{"compound": "reaction 3 Mo(C6H6)2(g) + 1/3 Si3H8(g) → Mo3Si(s) + 6 C6H6(g) + 4/3 H2(g)", "method": "ωB97M-V with measured sublimation enthalpies and rev-vdW-DF2's formation energy of the solid", "remark": "this method missed its lab check", "ΔH_rxn(298 K) [eV]": -7.99}
{"compound": "Al₂SiO₅ (amorphous)", "system": "reaction Al-O + H2O → Al-OH + H-O of one molecule with one Al-O bond, bond selected as typical, Al–O distance 1.8 Å, first shell of 4 O for the attacked Al and 3 Al for the leaving O, Al–O–Al angles involving the bond 123°, 127°", "method": "r²SCAN+rVV10", "remark": "a learned potential made the glass; other bonds change too", "zero-point contribution to the precursor-state energy (referenced to the gas-phase molecule and pristine glass) [eV]": 0.14}
{"compound": "Σ5 (310)[001] symmetric tilt CSL boundary in L1₂ Al₃Sc with Sc substituted by P", "system": "1 solute atom per 1.06 nm²", "method": "RPBE", "remark": "not checked against measurements", "Δ(2γ_int) per solute atom in the Rice-Wang model, solute at its most stable site on either fracture surface (negative = embrittling) [eV]": -0.93}
{"compound": "gas-phase abstraction reaction of HfI₄ with SiH₃ to give HfI₃ and SiH₃I", "method": "CCSD(T)//ωB97X-D3(BJ)", "remark": "the same calculation in ωB97M-V missed its lab check on transition metals' reaction enthalpies; strong spin-orbit coupling is left out", "ΔHr(T = 298 K) [kJ mol⁻¹]": 49.4}
{"compound": "*Mo(HF)(NH)F₃ → *Mo(NH)F₃ + *HF on β-Mo₂N(001) (Mo/N-terminated)", "method": "RPBE//rev-vdW-DF2", "energy barrier for the surface reaction from the adsorbed initial state [eV]": 0.01}
{"compound": "decomposition of chemisorbed or physisorbed AlH₂I to surface-bound AlH₂ and I on Al/Ni-terminated NiAl(110)", "method": "harmonic transition-state theory on r²SCAN+rVV10//rev-vdW-DF2", "remark": "the same calculation in rev-vdW-DF2 missed its lab check on barriers", "lg(k_fwd/s⁻¹) at 200 °C": 12.0, "lg(k_fwd/s⁻¹) at 300 °C": 12.1, "lg(k_fwd/s⁻¹) at 400 °C": 12.2, "log10 of the site-normalized backward rate constant in s⁻¹ at unit coverages, 300 °C": 10.0, "common logarithm of the reaction probability per molecule striking the surface from the gas at 300 °C": 0.0}
{"compound": "m-HfO₂(-111), initially bare, θ(HCl) = 3.1 nm⁻²", "system": "surface unit cell of 1.31 nm²", "method": "HSE06//r²SCAN+rVV10", "remark": "a rebuilt layer, which a real surface needn't reach", "vacuum-level shift ΔE_vac from the unmodified surface, with the slab-interior potential as reference [eV]": 0.77}
{"compound": "gas-phase dissociative ionization e⁻ + Mo(Me-amd)2 → Mo(Me-amd) + Me-amd⁺ (rearranged) + 2 e⁻", "system": "Me-amd: N,N'-dimethylacetamidinato", "method": "B2GP-PLYP-D3(BJ)//ωB97X-D3(BJ)", "remark": "not checked against measurements", "minimum energy thermochemically required for the reaction at 0 K [eV]": 13.16}